Simulation summary

RbKPdBr3Cl (Pm) was studied in MS2 (remark: doubtful: it includes the strain energy of another functional's geometry), where its mixing enthalpy with respect to Pmmm RbKPdBr4 and Pmmm RbKPdCl4 equals 0.916 meV per atom.